Computed values

- H2 adsorbed on Al-terminated Al3Ta(110): detailed balance with unit sticking on rev-vdW-DF2 (remark: this method missed its lab check on binding energies) common logarithm of the desorption rate coefficient k_des in s⁻¹ at 200 °C 11.6, common logarithm of the desorption rate coefficient k_des in s⁻¹ at 300 °C 11.5, common logarithm of the desorption rate coefficient k_des in s⁻¹ at 400 °C 11.5
- Ir(C2H4)2(acac) on Ir(111), acac: acetylacetonate: detailed balance with unit sticking on optB88-vdW//rev-vdW-DF2 (remark: the same calculation in rev-vdW-DF2 missed its lab check on binding energies) common logarithm of the desorption rate coefficient k_des in s⁻¹ at 200 °C -6.0, common logarithm of the desorption rate coefficient k_des in s⁻¹ at 300 °C -1.5, common logarithm of the desorption rate coefficient k_des in s⁻¹ at 400 °C 1.7